DFT results

crystal, system, theory, remark, "energy of adsorption, negative when adsorption is favorable [eV]"
NH₃ on alpha-cristobalite SiO₂(101) bearing 4.9 surface OCH₃ groups per nm², "adsorbed without dissociation, 0.61/nm²", RPA+rSE@PBEsol//r²SCAN+rVV10, "not checked against measurements; distant slab atoms move, so it may depend on the cell's size; at best metastable, as a reacted form is lower in r2SCAN+rVV10", -0.29
"acetic acid adsorbed on Si(111), with one H on each top Si atom", "adsorbed without dissociation, 0.87/nm²", r²SCAN+rVV10, "not checked against measurements; at best metastable, as a reacted form is lower in r2SCAN+rVV10", -0.23